| Formula | Symmetry | System | Theory | Remark | Result |
|---|---|---|---|---|---|
| SbN2Te2 | P-1 | neutral Sb vacancy, 35-atom cell | r²SCAN | - | N(E) within ~0.4 eV of E_F 0.240 states/eV per atom |
| PdPt2Si4 | R-3m | - | MACE-MPA-0 (machine-learned potential) | - | volume 16.0 A^3/atom |
| Ti2LaO6 | I-42m | Sr replacing La (Sr_La), on 1 of 4 sublattice sites | r²SCAN | - | lattice constant a 5.466 Å; unit-cell parameter c 7.731 Å; mean distance between the dopant and its 12 nearest neighbours 2.796 Å; change in average atomic volume 0.424 % |
| Ag2CdSnS3Se | Cm | - | LDA | - | volume 23.9 A^3/atom |
| B2 cobalt monoaluminide | Pm-3m | Mn replacing Al (Mn_Al), on 1 of 16 sublattice sites | LDA | - | N(E) within ~0.4 eV of E_F 0.525 states/eV per atom; DOS spin polarization near E_F 13.94 %; net spin magnetisation per cell 4.64 μ_B; maximum local spin moment 2.966 μ_B |
| AlZnLa(001) | Pnma | film thickness 11.2 Å | HSE06 | doubtful: it includes the strain energy of another functional's geometry | E_surf 1.43 J m⁻² |
| SnPt2Ca2(100) | Immm | film thickness 6.7 Å | HSE06 | doubtful: it includes the strain energy of another functional's geometry | E_surf 1.00 J m⁻² |
| Pt4YSr4 | C2/m | - | r²SCAN | - | N(E) within ~0.4 eV of E_F 0.416 states/eV per atom |
| fluorite plutonia | - | P replacing O (P_O), dopant: P, 12.5% | PBEsol | - | net spin magnetisation per cell 15 μ_B; maximum local spin moment 3.542 μ_B |
| Nb3WV2C6 | Pm | Zr substituting for Nb (site 3 of 3), 1 in 6 | PBEsol | - | ΔE_sub -0.61 eV |
| RhFeTi4(110) | P4/mmm | film thickness 4.2 Å | vdW-DF2 | - | electron work function 4.36 eV |
| HgPbBaO2Br2(010) | Cm | film thickness 6.2 Å | HSE06 | - | E_surf 0.32 J m⁻² |